DFT results

compound, symmetry, system, functional, "δIS (Sb, rel. to InSb) [mm/s]", signed quadrupole coupling constant (QCC) of Sb [mm/s], main component Vzz of the EFG tensor at Sb [×10²¹ V/m²], Sb quadrupolar asymmetry parameter ηQ
Tl2AgSbBr6, P2_1/c, Sb-121 Moessbauer spectrometry, r²SCAN+rVV10, -9.44, -0.39, 0.88, 0.28
KHgSb, P6_3/mmc, Sb-121 Moessbauer spectrometry, r²SCAN+rVV10, 0.20, 14.55, -33.2, 0.00